HISS gives a neutral F interstitial in CsSnGaF6 [P1] (27-atom cell) (remark: doubtful: differences from other cells or methods may come from unequal k-meshes, smearings or other settings) a largest single-site spin moment (m_max) of 0.238 Bohr magnetons.